{"formula": "Ta4CrMn", "sg": "P4/mmm", "xc": "r2SCAN meta-GGA", "imaginary part of the interband dielectric function at 0.5 eV": 44, "imaginary part of the interband dielectric function at 0.75 eV": 28, "imaginary part of the interband dielectric function at 1 eV": 27, "imaginary part of the interband dielectric function at 1.25 eV": 27, "imaginary part of the interband dielectric function at 1.5 eV": 28, "imaginary part of the interband dielectric function at 2 eV": 31}
{"formula": "TlHgAuTe2", "sg": "P2/c", "xc": "r²SCAN+rVV10", "imaginary part of the interband dielectric function at 3 eV": 15, "imaginary part of the interband dielectric function at 5 eV": 7.6}